Q: What does PET-OMAD-S+D3(BJ) (machine-learned potential) give for Sc₅AlN₆ (C2/m)?
A: The bulk modulus is 220 GPa.